First-principles data

Task: estimate the r2SCAN + T-matrix and Boltzmann transport result for substitutional Ta on the Al site in 2H-aluminium nitride (neutral, 2 unpaired electrons, 1e20 defects/cm³) (remark: this method missed its lab check; leaves out scattering by the defect's spin or reorientation).
Answer: average phonon-defect scattering rate at 2 THz due to the mass difference only 6.8 ns⁻¹, average phonon-defect scattering rate at 3 THz due to the mass difference only 110 ns⁻¹, average phonon-defect scattering rate at 4 THz due to the mass difference only 560 ns⁻¹, average phonon-defect scattering rate at 6 THz due to the mass difference only 90 ns⁻¹, average phonon-defect scattering rate at 8 THz due to the mass difference only 56 ns⁻¹ and average phonon-defect scattering rate at 12 THz due to the mass difference only 76 ns⁻¹

Q: What does HSE06 (partly with r2SCAN force constants) + T-matrix and Boltzmann transport give for substitutional Ti on the Ga site in IGZO (R3m, no. 160) (ordered model, charge +1, no free-carrier scattering, 1e20 defects/cm³) (remark: the same calculation in r2SCAN missed its lab check on dopants that give free carriers; the real, disordered material conducts heat much less well)?
A: The average phonon-defect scattering rate at 0.5 THz due to the mass difference only is 0.00052 ns⁻¹, the average phonon-defect scattering rate at 1 THz due to the mass difference only is 0.0080 ns⁻¹, the average phonon-defect scattering rate at 1.5 THz due to the mass difference only is 0.041 ns⁻¹, the average phonon-defect scattering rate at 2 THz due to the mass difference only is 0.12 ns⁻¹, the average phonon-defect scattering rate at 3 THz due to the mass difference only is 0.19 ns⁻¹ and the average phonon-defect scattering rate at 4 THz due to the mass difference only is 1.1 ns⁻¹.

Task: estimate the PBEsol (partly with r2SCAN force constants) + T-matrix and Boltzmann transport result for substitutional Ti on the Si site in 4H-carborundum (4H polytype, quasi-cubic (k) Si site, neutral, 1e20 defects/cm³) (remark: the same calculation in r2SCAN missed its lab check; from a small supercell, whose images affect the defect strongly).
Answer: average phonon-defect scattering rate at 2 THz due to the mass difference only 0.044 ns⁻¹, average phonon-defect scattering rate at 3 THz due to the mass difference only 0.25 ns⁻¹, average phonon-defect scattering rate at 4 THz due to the mass difference only 0.96 ns⁻¹, average phonon-defect scattering rate at 6 THz due to the mass difference only 10 ns⁻¹, average phonon-defect scattering rate at 8 THz due to the mass difference only 57 ns⁻¹ and average phonon-defect scattering rate at 12 THz due to the mass difference only 30 ns⁻¹

Task: estimate the HSE06 (partly with r2SCAN force constants) + T-matrix and Boltzmann transport result for W on Si's site in zinc-blende GeSi (F-43m) (ordered model, neutral, 2 unpaired electrons, 1e20 defects/cm³) (remark: the same calculation in r2SCAN missed its lab check; leaves out scattering by the defect's spin or reorientation; from a small supercell, whose images affect the defect strongly; the real, disordered material conducts heat much less well).
Answer: average phonon-defect scattering rate at 0.5 THz due to the mass difference only 0.047 ns⁻¹, average phonon-defect scattering rate at 1 THz due to the mass difference only 1.0 ns⁻¹, average phonon-defect scattering rate at 1.5 THz due to the mass difference only 10 ns⁻¹, average phonon-defect scattering rate at 2 THz due to the mass difference only 140 ns⁻¹, average phonon-defect scattering rate at 3 THz due to the mass difference only 56 ns⁻¹ and average phonon-defect scattering rate at 4 THz due to the mass difference only 37 ns⁻¹

Task: estimate the PBEsol (partly with r2SCAN force constants) + T-matrix and Boltzmann transport result for substitutional W on the B site in cubic boron nitride (neutral, 1 unpaired electron, 1e20 defects/cm³) (remark: the same calculation in r2SCAN missed its lab check; leaves out scattering by the defect's spin or reorientation; from a small supercell, whose images affect the defect strongly; the force constants are rough; sensitive to a small gap between the defect's levels).
Answer: average phonon-defect scattering rate at 3 THz due to the mass difference only 10 ns⁻¹, average phonon-defect scattering rate at 4 THz due to the mass difference only 93 ns⁻¹, average phonon-defect scattering rate at 6 THz due to the mass difference only 480 ns⁻¹, average phonon-defect scattering rate at 8 THz due to the mass difference only 110 ns⁻¹, average phonon-defect scattering rate at 12 THz due to the mass difference only 53 ns⁻¹ and average phonon-defect scattering rate at 16 THz due to the mass difference only 58 ns⁻¹

Task: estimate the r2SCAN + T-matrix and Boltzmann transport result for substitutional Se on the O site in rock-salt magnesium monoxide (neutral, 1e20 defects/cm³) (remark: this method missed its lab check).
Answer: average phonon-defect scattering rate at 2 THz due to the mass difference only 0.72 ns⁻¹, average phonon-defect scattering rate at 3 THz due to the mass difference only 5.2 ns⁻¹, average phonon-defect scattering rate at 4 THz due to the mass difference only 31 ns⁻¹, average phonon-defect scattering rate at 6 THz due to the mass difference only 180 ns⁻¹, average phonon-defect scattering rate at 8 THz due to the mass difference only 31 ns⁻¹ and average phonon-defect scattering rate at 12 THz due to the mass difference only 18 ns⁻¹

Q: What does PBEsol (partly with r2SCAN force constants) + T-matrix and Boltzmann transport give for substitutional Er on the Zn site in B4 zinc monoxide (charge +1, no free-carrier scattering, 1e20 defects/cm³) (remark: the same calculation in r2SCAN missed its lab check on dopants that give free carriers; the longest shear waves are probably too slow)?
A: The average phonon-defect scattering rate at 0.5 THz due to the mass difference only is 0.033 ns⁻¹ and the average phonon-defect scattering rate at 1 THz due to the mass difference only is 0.64 ns⁻¹.

Q: What does r2SCAN + T-matrix and Boltzmann transport give for substitutional Er on the Si site in beta-trisilicon tetranitride (P6_3/m, no. 176) (charge -1, no free-carrier scattering, 1e20 defects/cm³) (remark: this method missed its lab check on dopants that give free carriers; this method makes the pure crystal's conductivity far too high)?
A: The average phonon-defect scattering rate at 2 THz due to the mass difference only is 4.9 ns⁻¹, the average phonon-defect scattering rate at 3 THz due to the mass difference only is 61 ns⁻¹, the average phonon-defect scattering rate at 4 THz due to the mass difference only is 280 ns⁻¹, the average phonon-defect scattering rate at 6 THz due to the mass difference only is 160 ns⁻¹, the average phonon-defect scattering rate at 8 THz due to the mass difference only is 85 ns⁻¹ and the average phonon-defect scattering rate at 12 THz due to the mass difference only is 70 ns⁻¹.

Task: estimate the HSE06 (partly with r2SCAN force constants) + T-matrix and Boltzmann transport result for F on O's site in monoclinic HfO2 (P21/c) (threefold O site, charge +1, no free-carrier scattering, 1e20 defects/cm³) (remark: the same calculation in r2SCAN missed its lab check on dopants that give free carriers; the host's anharmonic force constants fit less well than usual).
Answer: average phonon-defect scattering rate at 1.5 THz due to the mass difference only 0.00033 ns⁻¹, average phonon-defect scattering rate at 2 THz due to the mass difference only 0.0010 ns⁻¹, average phonon-defect scattering rate at 3 THz due to the mass difference only 0.0055 ns⁻¹, average phonon-defect scattering rate at 4 THz due to the mass difference only 0.042 ns⁻¹, average phonon-defect scattering rate at 6 THz due to the mass difference only 0.76 ns⁻¹ and average phonon-defect scattering rate at 8 THz due to the mass difference only 9.4 ns⁻¹

Q: What does HSE06 (partly with r2SCAN force constants) + T-matrix and Boltzmann transport give for Be on Ge's site in diamond-cubic Ge (Fd-3m) (charge -2, no free-carrier scattering, 1e20 defects/cm³) (remark: the same calculation in r2SCAN missed its lab check on dopants that give free carriers; from a small supercell, whose images affect the defect strongly)?
A: The average phonon-defect scattering rate at 0.5 THz due to the mass difference only is 0.0078 ns⁻¹, the average phonon-defect scattering rate at 1 THz due to the mass difference only is 0.13 ns⁻¹, the average phonon-defect scattering rate at 1.5 THz due to the mass difference only is 0.70 ns⁻¹, the average phonon-defect scattering rate at 2 THz due to the mass difference only is 3.9 ns⁻¹, the average phonon-defect scattering rate at 3 THz due to the mass difference only is 28 ns⁻¹ and the average phonon-defect scattering rate at 4 THz due to the mass difference only is 53 ns⁻¹.

Q: What does PBEsol (partly with r2SCAN force constants) + T-matrix and Boltzmann transport give for Gd on C's site in C (Fd-3m) (charge -1, no free-carrier scattering, 1e20 defects/cm³) (remark: the same calculation in r2SCAN missed its lab check on dopants that give free carriers; from a small supercell, whose images affect the defect strongly)?
A: The average phonon-defect scattering rate at 4 THz due to the mass difference only is 17 ns⁻¹, the average phonon-defect scattering rate at 6 THz due to the mass difference only is 820 ns⁻¹, the average phonon-defect scattering rate at 8 THz due to the mass difference only is 330 ns⁻¹, the average phonon-defect scattering rate at 12 THz due to the mass difference only is 78 ns⁻¹, the average phonon-defect scattering rate at 16 THz due to the mass difference only is 56 ns⁻¹ and the average phonon-defect scattering rate at 24 THz due to the mass difference only is 80 ns⁻¹.

Q: What does HSE06 (partly with r2SCAN force constants) + T-matrix and Boltzmann transport give for substitutional Ni on the Ga site in β-gallium sesquioxide (octahedral Ga site, charge -1, 2 unpaired electrons, no free-carrier scattering, 1e20 defects/cm³) (remark: the same calculation in r2SCAN missed its lab check on dopants that give free carriers; leaves out scattering by the defect's spin or reorientation)?
A: The average phonon-defect scattering rate at 1.5 THz due to the mass difference only is 0.011 ns⁻¹, the average phonon-defect scattering rate at 2 THz due to the mass difference only is 0.040 ns⁻¹, the average phonon-defect scattering rate at 3 THz due to the mass difference only is 0.21 ns⁻¹, the average phonon-defect scattering rate at 4 THz due to the mass difference only is 1.9 ns⁻¹ and the average phonon-defect scattering rate at 6 THz due to the mass difference only is 3.0 ns⁻¹.

Task: estimate the HSE06 (partly with r2SCAN force constants) + T-matrix and Boltzmann transport result for Ti on Ga's site in wurtzite GaN (P63mc) (charge +1, no free-carrier scattering, 1e20 defects/cm³) (remark: the same calculation in r2SCAN missed its lab check on dopants that give free carriers; from a small supercell, whose images affect the defect strongly).
Answer: average phonon-defect scattering rate at 1 THz due to the mass difference only 0.0042 ns⁻¹, average phonon-defect scattering rate at 1.5 THz due to the mass difference only 0.022 ns⁻¹, average phonon-defect scattering rate at 2 THz due to the mass difference only 0.069 ns⁻¹, average phonon-defect scattering rate at 3 THz due to the mass difference only 0.38 ns⁻¹, average phonon-defect scattering rate at 4 THz due to the mass difference only 1.6 ns⁻¹ and average phonon-defect scattering rate at 6 THz due to the mass difference only 14 ns⁻¹

Q: What does r2SCAN + T-matrix and Boltzmann transport give for substitutional As on the Al site in α-aluminum(III) oxide (charge +2, no free-carrier scattering, 1e20 defects/cm³) (remark: this method missed its lab check on dopants that give free carriers)?
A: The average phonon-defect scattering rate at 2 THz due to the mass difference only is 0.26 ns⁻¹, the average phonon-defect scattering rate at 3 THz due to the mass difference only is 1.8 ns⁻¹, the average phonon-defect scattering rate at 4 THz due to the mass difference only is 9.2 ns⁻¹, the average phonon-defect scattering rate at 6 THz due to the mass difference only is 160 ns⁻¹, the average phonon-defect scattering rate at 8 THz due to the mass difference only is 88 ns⁻¹ and the average phonon-defect scattering rate at 12 THz due to the mass difference only is 40 ns⁻¹.

Task: estimate the r2SCAN + T-matrix and Boltzmann transport result for substitutional C on the As site in zinc-blende gallium monoarsenide (charge -1, no free-carrier scattering, 1e20 defects/cm³) (remark: this method missed its lab check on dopants that give free carriers).
Answer: average phonon-defect scattering rate at 0.5 THz due to the mass difference only 0.0086 ns⁻¹, average phonon-defect scattering rate at 1 THz due to the mass difference only 0.14 ns⁻¹, average phonon-defect scattering rate at 1.5 THz due to the mass difference only 0.84 ns⁻¹, average phonon-defect scattering rate at 2 THz due to the mass difference only 4.3 ns⁻¹, average phonon-defect scattering rate at 3 THz due to the mass difference only 21 ns⁻¹ and average phonon-defect scattering rate at 4 THz due to the mass difference only 7.5 ns⁻¹

Q: What does HSE06 (partly with r2SCAN force constants) + T-matrix and Boltzmann transport give for substitutional Sn on the P site in zinc-blende gallium monophosphide (F-43m, no. 216) (charge -1, no free-carrier scattering, 1e20 defects/cm³) (remark: the same calculation in r2SCAN missed its lab check on dopants that give free carriers)?
A: The average phonon-defect scattering rate at 0.5 THz due to the mass difference only is 0.014 ns⁻¹, the average phonon-defect scattering rate at 1 THz due to the mass difference only is 0.28 ns⁻¹, the average phonon-defect scattering rate at 1.5 THz due to the mass difference only is 2.2 ns⁻¹, the average phonon-defect scattering rate at 2 THz due to the mass difference only is 15 ns⁻¹ and the average phonon-defect scattering rate at 3 THz due to the mass difference only is 36 ns⁻¹.